First-principles data

formula  space group  case  method  remark  E_f [eV atom⁻¹]  experimental value
SnGeSiN4  Cc  -  GGA-PBEsol  doubtful  -0.29  -
AlSb  F-43m  -  GGA-PBE  -  -0.17  formation enthalpy -50.2 kJ/mol (cubic, 298 K)
D022-Ga3Ti  -  -  MACE-MPA-0 (machine-learned potential)  -  -0.37  -
tetragonal AlIn2NSb2  I-4m2, #119  -  GGA-PBEsol  -  0.16  -
sinoite (Si2N2O)  -  -  MACE-MPA-0+D3(BJ) (machine-learned potential)  -  -1.81  formation enthalpy -925 kJ/mol (sinoite, 298.15 K)
MgCdIn4O8  F-43m  -  MACE-MPA-0+D3(BJ) (machine-learned potential)  -  -1.87  -
orthorhombic In3PAs2  Pmm2, #25  -  AM05  doubtful: it includes the strain energy of another functional's geometry  -0.21  -
TiSTe  P3m1  sheet, 1 layer  PBE+D3(BJ)  -  -0.96  -
monoclinic ordered Hf0.4Zr0.6N  C2/m, #12  -  MACE-MPA-0 (machine-learned potential)  -  -1.78  -
monoclinic NbS2Br2  C2/m, #12  -  rev-vdW-DF2  doubtful: it includes the strain energy of another functional's geometry  -1.09  -
Bi4AsTe4Cl  C2/m  -  PBE+D3(BJ)  -  -0.25  -
ordered Zn0.5Hg0.5TiO2Cl2  -  two-dimensional crystal  MACE-MPA-0 (machine-learned potential)  -  -1.89  -